DFT results

When tetragonal NiSrBaO4 [I4mm] is calculated with r2SCAN+U, the states at the Fermi level per eV per atom of its element (Ba 5d) is 0.049, the states at the Fermi level per eV per atom of its element (Sr 4d) is 0.050, the states at the Fermi level per eV per atom of its element (Ni 3d) is 0.11 and the states at the Fermi level per eV per atom of its element (O 2p) is 0.94.
When tetragonal Pt2SrGe2 [P4/nmm] is calculated with r2SCAN meta-GGA, the mean Bader basin volume (Sr) is 17.6 Å³, the mean Bader basin volume (Pt) is 24.1 Å³ and the mean Bader basin volume (Ge) is 16.4 Å³.